DFT results

Si–C bond-breaking reaction of SiF3-C(SiH3)3 (a cluster modeling SiC or SiCO) with F⁻ in water, 3 additional explicit water molecules, 1 M etchant, associative mechanism by r2SCAN-D4/SMD//B3LYP-D4 (remark: this method missed its lab check; no saddle was found, so a constrained structure stands in for it) -> Gibbs energy of the third transition state relative to the separated reactants (Si-C breaks, 25 °C) 63.5 kJ/mol
H2O2 + F⁻ (aq) oxidation of the Si–C bond of the SiC or SiCO cluster model Si(OH)F2–CH2SiH3, 3 additional explicit water molecules, 1 M preassociated etchant, stepwise oxidation by ωB97M-V/SMD//B3LYP-D4 (remark: this method missed its lab check; probably too high, as this functional overestimates saddles with a long O-O bond) -> Gibbs energy of the third transition state relative to the separated reactants (C-O forms, Si-C breaks, O-O breaks and H transfer, 25 °C) 120.1 kJ/mol
breaking of the Ga-N bond in a cluster model of GaN, GaF2(H2O)-NHGa(OH)2(H2O), on reaction with HF2⁻ in the aqueous phase, 3 additional explicit waters, etchant concentration 1 mol/L, via initial coordination of the entering group to the metal by LC-ωPBE-D3(BJ)/SMD//B3LYP-D4 (remark: this method missed its lab check; no saddle was found, so a constrained structure stands in for it; includes the metal's uptake of water; the metal may hold too few waters; forms with a further bridge, which can be much lower, were left out) -> G(TS3, Ga-N breaking) − ΣG(isolated reactants) at 25 °C 35.8 kJ/mol
Si-N bond breaking by H2O (NH3-assisted, aqueous, Si3N4 cluster model SiH(OH)2-NHSiH3), 3 additional explicit water molecules, 1 M etchant, associative mechanism by PBE0-D3(BJ)/SMD//B3LYP-D4 (remark: this method missed its lab check; in ωB97M-V/SMD it lies below a neighboring minimum, so is no barrier from that side) -> G(TS3, Si-N breaking) − ΣG(isolated reactants) at 25 °C 23.6 kJ/mol
the aqueous cleavage of the Si-O bond of Si(OSiH3)F2-OSiH3 (a cluster model of SiO2) by HF2⁻, no further explicit waters, etchant at 1 mol/L, associative path by LC-ωPBE-D3(BJ)/SMD//B3LYP-D4 (remark: this method missed its lab check; with so few waters the separated reactants lie too high, so the etchant seems too reactive) -> G(TS3, Si-O breaking) − ΣG(isolated reactants) at 25 °C 4.6 kJ/mol, Gibbs free energy of the product complex relative to the separated reactants at 25 °C -16.9 kJ/mol